Calculated properties

Calculations on CC(O)CHC(CF₃)O/Ru(0001) with RPBE//rev-vdW-DF2 (remark: the same calculation in rev-vdW-DF2 missed its lab check) yield an E_f (vs. CH₄(g), H₂O(g), HF(g), H₂(g)) of 10.03 eV.